DFT results

When the initial uptake of (1-ethyl-1,4-cyclohexadiene)(ethylbenzene)ruthenium after the inhibitor trimethoxy(propyl)silane (100 Pa; a layer with a one-molecule gap in each cell wherever it stays) on bare TiN(100) versus amorphous Si3N4 with 4.3 NH2 and 4.3 NH per nm² (precursor at 10 Pa) is calculated with transition-state theory on rev-vdW-DF2//r2SCAN+rVV10 (no better than guessing on published processes) (remark: this method missed its lab check on sticking probabilities; first steps on ideal surfaces, not a film's selectivity; one patch of a glass that a learned potential made; the limits are for a further step that takes 1 s or no time; the slab has a lower form; this approach missed its lab check on selectivity), the lower limit of log10 of the uptake rate on TiN(100) over that on Si3N4 (150 °C) is 5.5, the lower limit of log10 of the uptake rate on TiN(100) over that on Si3N4 (250 °C) is 4.7, the lower limit of log10 of the uptake rate on TiN(100) over that on Si3N4 (350 °C) is 4.2, the upper limit of log10 of the uptake rate on TiN(100) over that on Si3N4 (150 °C) is 11.6, the upper limit of log10 of the uptake rate on TiN(100) over that on Si3N4 (250 °C) is 8.9 and the upper limit of log10 of the uptake rate on TiN(100) over that on Si3N4 (350 °C) is 7.2.